DFT results

Mg2NiO3 in P-3m1, no. 164, (11-20)-oriented surface, film thickness 8.9 Å
functional: HSE
E_vac − E_VBM: 5.2 eV

MgZn2Se2Te in Cm, no. 8, (010)-oriented surface, film thickness 4.2 Å
functional: LDA
E_vac − E_VBM: 6.1 eV

SnZrO3 in R-3, no. 148, ultrathin sheet, 1 monolayer
functional: r2SCAN+rVV10
E_vac − E_VBM: 5.9 eV

BaTlAs in P3m1, no. 156, (11-20)-oriented surface, film thickness 6.9 Å
functional: LDA
E_vac − E_VBM: 3.6 eV

CaHI in P4/nmm, no. 129, ultrathin sheet, 2-layer
functional: HSE06+D3
E_vac − E_VBM: 7.1 eV

MgSnZn2O4 in Cm, no. 8, (010)-oriented surface, film thickness 6.7 Å
functional: SG4
E_vac − E_VBM: 4.5 eV

Sb2Se3, S_{Se} (site 1 of 2) in a sheet, substitution level 1/18
functional: HISS
remark: doubtful: the result may have an error that comes from the set-up or the analysis
E_vac − E_VBM: 5.6 eV

SrZnBiH in P3m1, no. 156, (11-20)-oriented surface, film thickness 9.0 Å
functional: r2SCAN+D4
E_vac − E_VBM: 4.4 eV